Calculations on a Si atom (bonded to C and 3 Cl, and to O of the surface) of intact adsorbed SiMeCl3 on hydroxylated m-HfO2(-111) slab with 2.3 singly coordinated and 2.3 bridge-bonded OH groups per nm² of surface (adsorbed at an areal density of 0.76/nm²) with PBEsol ΔSCF on r²SCAN+rVV10 geometries (remark: not checked against measurements; at best metastable, as a reacted form is lower) yield a core-level Si 2p3/2 binding-energy shift (relative to Si bonded to C and 3 Cl in gaseous SiMeCl3) of -1.07 eV.
Calculations on CoH(PF3)4(ads) → Co(PF3)4(ads) + H(ads) on Si-terminated CoSi2(111), N(CH3)2-precovered at 2.7 nm⁻² (1.49 nm² surface supercell) with rev-vdW-DF2 (remark: this method missed its lab check on clean surfaces' barriers) yield an activation barrier relative to the adsorbed reactant of 0.14 eV, a transition-state level on the energy profile, with the gas-phase reactant as zero of -0.67 eV and a coverage-induced shift of the transition-state energy from its clean-surface value, both relative to the gas phase of -1.00 eV.